Calculated properties

crystal, space group, case, functional, result
Ta3TeI7, "P63mc, No. 186", "2D form, 1-layer-thick film", r²SCAN+D3(BJ), average nearest-neighbor distance 2.811 Å; thickness d from the bottommost to the topmost atom 3.978 Å; a 7.633 Å
LaCuS2, Pnma, "(100) surface, 21.5 Å film", HSE06, average nearest-neighbor distance 2.441 Å; height difference between the highest and lowest nuclei in the film 20.08 Å; shortest interatomic distance 2.297 Å
Ge6SiC, "R3m, No. 160", "(11-20)-oriented surface, 7.6-Å-thick slab", r2SCAN, average nearest-neighbor distance 2.232 Å; height difference between the highest and lowest nuclei in the film 6.916 Å; shortest interatomic distance 1.790 Å
AuPt2Ru, "R-3m, No. 166", "(11-20)-oriented surface, 4.1-Å-thick slab", r2SCAN, average nearest-neighbor distance 2.629 Å; height difference between the highest and lowest nuclei in the film 2.945 Å; shortest interatomic distance 2.318 Å
Al3InP2Sb2, "R3m, No. 160", "(11-20)-oriented surface, 6.3-Å-thick slab", HSE06, average nearest-neighbor distance 2.477 Å; height difference between the highest and lowest nuclei in the film 4.979 Å; shortest interatomic distance 2.311 Å
AgZn2GaO4, I-42m, "(100) surface, 4.8 Å film", HSE06, average nearest-neighbor distance 1.896 Å; height difference between the highest and lowest nuclei in the film 4.207 Å; shortest interatomic distance 1.790 Å
RhFrF6, "R-3, No. 148", "(11-20)-oriented surface, 8.0-Å-thick slab", r2SCAN, average nearest-neighbor distance 2.023 Å; height difference between the highest and lowest nuclei in the film 6.924 Å; shortest interatomic distance 1.848 Å
Rh2In2Sn, P4/mbm, "(100) surface, 7.1 Å film", r2SCAN, average nearest-neighbor distance 2.647 Å; height difference between the highest and lowest nuclei in the film 5.646 Å; shortest interatomic distance 2.616 Å
Sn5NiY3, "P-62m, No. 189", "(10-10)-oriented surface, 13.3-Å-thick slab", r2SCAN, average nearest-neighbor distance 2.845 Å; height difference between the highest and lowest nuclei in the film 11.37 Å; shortest interatomic distance 2.696 Å
BiInTi4N2, "P-6m2, No. 187", "(11-20)-oriented surface, 6.4-Å-thick slab", r2SCAN, average nearest-neighbor distance 2.232 Å; height difference between the highest and lowest nuclei in the film 5.970 Å; shortest interatomic distance 1.959 Å
WN2, "P6422, No. 181", "(10-11)-oriented surface, 15.8-Å-thick slab", r2SCAN, average nearest-neighbor distance 1.799 Å; height difference between the highest and lowest nuclei in the film 14.73 Å; shortest interatomic distance 1.697 Å
Bi2AuPtBa, -, "(100)-oriented slab, roughly 10 angstroms thick, using the ordered phase's crystallographic axes, outermost bismuth atoms replaced by antimony", PBEsol, average nearest-neighbor distance 2.839 Å; thickness d from the bottommost to the topmost atom 7.843 Å; distance from a substituted site to the nearest host atom in the film 2.592 Å